Calculated properties

With LDA, we obtain for a parallel bilayer of GaSe sliding from AbbA BccB to AbbA CaaC stacking (under a vertical pressure of 1 GPa, sites lettered from the bottom, anions in capitals) (remark: the same calculation in r2SCAN+rVV10 missed its lab check) a Frenkel–Kontorova soliton width for a shear wall of 3.27 nm.